[HSE06 (relaxed in HSE06)] one Cl atom replacing one O atom in amorphous In-Ga-Zn oxide (In:Ga:Zn atomic ratio 5:1:6), oxygen site, original nearest neighbors: Ga 1.82 Å, In 2.13 Å, In 2.19 Å (remark: a learned potential made the glass; not checked against measurements; one site in one model): Fermi level, counted upwards from the conduction band minimum, at which the ion takes two electrons and parts into a neutral O vacancy and a distant ion (charge +1) = 0.66 eV
[r2SCAN] amorphous In-Ga-O with In:Ga = 1:5, O atom (bonded to 2 In and 1 Ga; 3.97 Å from the defect) at an O vacancy holding two H (charge 0; as two H on metals; the missing O was bonded to 3 Ga; nearest metals Ga at 2.0 Å, Ga at 2.1 Å, Ga at 2.5 Å, Ga at 3.4 Å and In at 3.5 Å) (remark: not checked against measurements; a learned potential made the glass; with the core hole its sign may differ): ΔEB(O 1s, initial state) with respect to the pristine-film O average = -0.65 eV, defect-induced initial-state shift in the O 1s binding energy of the same atom = 0.00 eV
[r2SCAN] a-In–Ga–Zn–O with cation ratio In:Ga:Zn = 3:1:1, O atom (bonded to 2 In and 1 Zn; 2.91 Å from the defect) at an O vacancy (charge +2; the missing O was bonded to 3 In and 1 Zn; nearest metals In at 2.2 Å, In at 2.4 Å, Zn at 2.7 Å, In at 2.7 Å and Zn at 2.9 Å) (remark: such values missed their lab check; a learned potential made the glass): ¹⁷O quadrupole coupling constant (C_Q) = 5.42 MHz, asymmetry parameter η of the electric field gradient tensor = 0.28
[HSE06] GaN, Mg–F defect pair (Mg_{Ga}–F_{N}), charge 0, spin 1/2, about C1 symmetry, nucleus: Ga with 4 N at 1.94 to 1.95 Å, 3.15 Å from the atom with the most spin (remark: this charge is never the stable one): nuclear quadrupole coupling constant (NQCC) of gallium-69 = -3.46 MHz, ηQ = 0.44, local spin population from Voronoi analysis = 0.009 electrons, PAW-sphere s spin population of the atom = 0.004 electrons, net p-electron spin within the atom's projector augmented-wave sphere = 0.004 electrons, d-orbital spin population in the atom's PAW sphere = 0.002 electrons
[r²SCAN+rVV10 on rev-vdW-DF2 geometries] (110) face of bare copper, ordered monolayer of the carboxylic acid C19H38O2 (R-COOH → RCOO* + ½ H2, R = octadecyl), coverage 5.58 molecules nm⁻², 1 per surface cell (remark: this kind of calculation missed its lab check; such changes were mostly too negative; a thicker slab binds a little more weakly): work function shift ΔΦ on coating = -0.07 eV
[DD-r²SCAN] CuAu-I ordered In0.5Ga0.5As [P-4m2, no. 115], Ga-site Nb, ordered alloy, lowest-energy configuration for each charge state (remark: not checked against measurements): lowest principal elastic dipole moment at charge +1 and EF = Ev (positive sign: defect expands the lattice) = 0.7 eV, intermediate principal component of the defect elastic dipole in charge state +1, Fermi energy at the valence-band maximum, positive for a defect that expands the host = 4.9 eV, most positive principal value of the elastic dipole tensor for charge state +1, Fermi level pinned at the VBM (positive for an expansive defect) = 4.9 eV
[HSE06 at r²SCAN's lattice] cubic Sc2O3, Zr–Al defect pair (Zr_{Sc}–Al_{Sc}), defect charge -1, C1 point symmetry: average Al–O bond length (3 bonds of the defect Al, 80-site supercell, single k-point) = 1.929 angstrom
[r²SCAN molecular dynamics] H/Si(111) with one H atop every surface Si atom, recoil ejection of SiH from the surface, whole-group kick to SiH, θ = 50° from the outward normal, φ random over open azimuths, E_recoil = 10.3 eV, 3 Si-Si bonds to the surface, Si 1.50 Å below the top atom, A = 1.15 nm², T = 0 K, one run: normal component of the SiH kinetic energy after 9.97 fs = 3.72 eV, normal component of the SiH kinetic energy after 21.55 fs = 2.54 eV, normal component of the SiH kinetic energy after 34.84 fs = 1.46 eV, normal component of the SiH kinetic energy after 53.13 fs = 0.95 eV, normal component of the SiH kinetic energy after 72.89 fs = 0.97 eV, normal component of the SiH kinetic energy after 92.88 fs = 0.80 eV
[TASK on r²SCAN geometries] P-4m2 InAlP2 with 3.4×10²⁰ Mg atoms/cm³ occupying 3.12% of the In positions, ordered alloy, periodically repeated neutral dopants, lattice constants fixed at the undoped r2SCAN values, no SOC (remark: not checked against measurements): energy difference between the valence band edge and the Fermi level (Ev − EF) = 0.144 eV, E_CBM − EF = 2.720 eV
[HSE06 on r²SCAN geometries] a-In–Ga–Zn–O with cation ratio In:Ga:Zn = 2:1:3, In atom (bonded to 5 O; to 6 O without the defect; 2.25 Å from the defect) at an O vacancy (charge 0; the missing O was bonded to 1 In, 1 Ga and 1 Zn; nearest metals Ga at 1.7 Å, Zn at 1.7 Å, In at 2.2 Å, In at 3.0 Å and Zn at 3.3 Å) (remark: such values missed their lab check, which had only other elements; a learned potential made the glass): quadrupole coupling constant C_Q of ¹¹⁵In = 197 MHz
[PBEsol] single manganese adatom at a close-packed step of Al(100) (remark: the same calculation in r2SCAN+rVV10 missed its lab check on barriers; the adatom is metastable, as it's lower once it enters or rearranges the surface): Ea for hopping on the upper terrace = 0.939 eV, barrier to adatom hopping along the ascending step edge, on the lower terrace side = 0.445 eV, step-descent barrier by hopping, from the upper step edge = 1.287 eV, Ehrlich–Schwoebel barrier for hopping (step-descent saddle energy minus terrace saddle energy) = 0.276 eV, step-descent barrier by exchange, from the upper step edge = 0.108 eV, saddle-point energy for step descent by exchange relative to the terrace-diffusion saddle point = -0.903 eV
[rev-vdW-DF2 on r²SCAN+rVV10 geometries] one S atom on free-standing monolayer 1H-WS2 with two S vacancies, one in each face and as close as they can be (remark: r2SCAN+rVV10 missed the one such barrier measured; bonds of the sheet break open; only between two bound sites, not for getting free; assumes that the spin changes freely; leaving the opening costs more; changing places with one of the sheet's atoms may be far easier; partly strain, at r2SCAN+rVV10's lattice constant): energy barrier for passing through the sheet from the landing site = 3.48 eV